r2SCAN with a full core hole predicts that an O atom (neighbours Ga at 1.82 Å (which has 4 O), Zn at 1.89 Å (3 O), In at 2.23 Å (6 O); 2.67 Å from the defect) at an O vacancy (charge 0; the missing O was bonded to 1 Ga and 2 Zn; nearest metals Zn at 1.5 Å, Ga at 1.7 Å, Zn at 1.9 Å, Zn at 3.2 Å and Zn at 3.5 Å) in a-InGaZnO₄ (cooling rate 3 K/ps) (remark: such values missed their lab check; a learned potential made the glass) has a shift of the onset of the O K-edge absorption (relative to the same atom without the defect) of -0.22 eV and a shift of the centroid of the O K-edge absorption (relative to the same atom without the defect) of -0.05 eV. RPBE//rev-vdW-DF2 gives the surface reaction CCCHCC_ads → CCHCC_ads + C_ads over Ru(101̄1) (remark: not checked against measurements) a reaction energy (each species adsorbed separately) of -0.64 eV. rev-vdW-DF2 gives Al(N(CH₃)₂)2(Me-amd)* → Al(N(CH₃)₂)(Me-amd)* + N(CH₃)₂* on the Al/Ir-terminated IrAl(110) surface (Me-amd: N,N'-dimethylacetamidinate) (remark: this method missed its lab check) an activation barrier from the adsorbed reactant of 0.96 eV and an energy of the transition state relative to the gas-phase reactant of -1.88 eV. r2SCAN+rVV10 predicts that the reaction F* + SiMe3(NMe2) → NMe2* + SiMe3F (SiMe3(NMe2) = (dimethylamino)trimethylsilane) on amorphous SiO2 with 4.1 F per nm² (1.45 nm² cell) (remark: not checked against measurements; one patch of a glass that a learned potential made; the slab has a lower form) has a reaction energy (from the separated reactants to the adsorbed products) of -1.00 eV, a reaction energy (from the separated reactants to the separated products) of -0.54 eV and a desorption energy of the gaseous product of 0.46 eV. binary-encounter-Bethe (BEB) theory on Hartree-Fock orbitals with an ωB97M-V threshold gives gaseous MoClBr2 (name: dibromochloromolybdenum) (remark: not checked against measurements; Hartree-Fock's electronic state may differ from DFT's) a total electron-impact ionization cross section at 70 eV of 14.6 Å², a total electron-impact ionization cross section at 100 eV of 14.0 Å², a total electron-impact ionization cross section at 200 eV of 10.8 Å², a total electron-impact ionization cross section at 500 eV of 6.22 Å² and a total electron-impact ionization cross section at 1000 eV of 3.74 Å². r2SCAN+rVV10 predicts that antipolar orthorhombic (Pbca) HfO2 with Bi on 6.25% of the cation sites and compensating vacancies on 1.56% of the O sites (stress-free, one quasi-random Hf30Bi2O63 cell) has an effective coordination number of Bi of 6.2, a mean bond length of Bi of 2.308 Å, an effective coordination number of Hf of 6.8, a mean bond length of Hf of 2.133 Å, an effective coordination number of O of 3.4 and a mean bond length of O of 2.137 Å. HSE06-D3//r2SCAN+rVV10 gives BuNH2 adsorbed on amorphous Si3N4 with 4.3 NH2 and 4.3 NH per nm² (adsorbed without dissociation, 0.86/nm²) (remark: not checked against measurements; one small patch, and a learned potential made the glass; the surface is metastable, as it has a lower form; a bond of the surface opens) an adsorption energy (negative if bound) of -0.92 eV. ωB97M-V//ωB97X-D3(BJ) predicts that the vapor-phase conversion of TaCl₅ and Al(C₂H₅)₃ into Ta(C₂H₅)Cl₄ and Al(C₂H₅)₂Cl by exchange of ligands has a Eckart tunneling factor at the highest transition state (100 °C) of 1, a Eckart tunneling factor at the highest transition state (200 °C) of 1, a Eckart tunneling factor at the highest transition state (300 °C) of 1 and a Eckart tunneling factor at the highest transition state (400 °C) of 1.